Calculated properties

r2SCAN meta-GGA run on SnSi₃ (space group R3̄m), neutral Si vacancy (VSi) (next to 3 Si and 1 Sn), supercell size: 32 atoms (remark: doubtful: a label or description may not fit the structure that was computed) finished: density of states within about 0.4 eV of the Fermi level = 0.143 states/eV per atom
RPBE run on Nb2AsP (space group Imm2) finished: density of states within about 0.4 eV of the Fermi level = 0.275 states/eV per atom
GFN1-xTB (tight binding) run on TiO (space group P6₃/mmc) finished: density of states within about 0.4 eV of the Fermi level = 1.843 states/eV per atom
WC run on Ti₂SiGe (space group C2/m), neutral antisite Si on the Ge sublattice (SiGe), +2.4% biaxial epitaxial strain on (001) (ordered-phase indexing), 36-atom simulation cell finished: density of states within about 0.4 eV of the Fermi level = 0.613 states/eV per atom
DFT (PBE) run on Ag₆AlSn (space group Pmm2) finished: density of states within about 0.4 eV of the Fermi level = 0.290 states/eV per atom
DFT (PBE) run on Na₃In (space group Fm3̄m) finished: density of states within about 0.4 eV of the Fermi level = 0.558 states/eV per atom, shear modulus (Hill average) = 4.73 GPa, Young's modulus (Hill average) = 12.77 GPa, energy of mixing from Na and In in the Im-3m structure = -64.73 meV/atom, Poisson's ratio (Hill average) = 0.349
DFT (PBE) run on Ta (space group Im-3m), Nb substituting for Ta, 1 in 32 finished: density of states within about 0.4 eV of the Fermi level = 1.319 states/eV per atom
SCAN run on Ge₃C (space group P3m1), In atom occupying a Ge lattice site (InGe) (next to 4 Ge), 1-in-27 replacement finished: density of states within about 0.4 eV of the Fermi level = 0.208 states/eV per atom
DFT (PBEsol) run on HfZr2TiSi8 (space group Cm), neutral Zr vacancy (site 2 of 2), 36-atom cell finished: density of states within about 0.4 eV of the Fermi level = 0.240 states/eV per atom
r2SCAN meta-GGA run on In₂NP (space group R3m), neutral P vacancy (VP), supercell size: 28 atoms (remark: doubtful: the average over energy may be far from the value at the Fermi level itself, and can even change the other way) finished: density of states within about 0.4 eV of the Fermi level = 0.085 states/eV per atom
LAK run on HfZr3N4 (space group Pm-3m), O substituting for N (next to 6 Zr), 1 in 32 finished: density of states within about 0.4 eV of the Fermi level = 0.297 states/eV per atom
r2SCAN meta-GGA run on AuCuAl₄ (space group Cmme), Cd atom occupying an Al lattice site (CdAl) (next to 11 Al and 4 Cu), 3.12% Cd-doped finished: density of states within about 0.4 eV of the Fermi level = 0.333 states/eV per atom
AM05 run on MnNiP (space group P-62m), Se substituting for P (next to 3 Mn and 6 Ni), 16.7% Se finished: density of states within about 0.4 eV of the Fermi level = 0.707 states/eV per atom, spin polarisation near the Fermi level = -39.36 %, net spin moment of the cell = 13.21 μB, largest spin moment on one atom = 2.255 μB
DFT (PBEsol) run on TaN (space group P-6m2), under -2.4% of biaxial strain in the (0001) plane finished: density of states within about 0.4 eV of the Fermi level = 0.049 states/eV per atom
r2SCAN meta-GGA run on BaCaNb₂O₆ (space group P4mm) finished: density of states within about 0.4 eV of the Fermi level = 0.257 states/eV per atom
r2SCAN+rVV10 run on TiNiSi4 (space group P4/mmm) finished: density of states within about 0.4 eV of the Fermi level = 0.303 states/eV per atom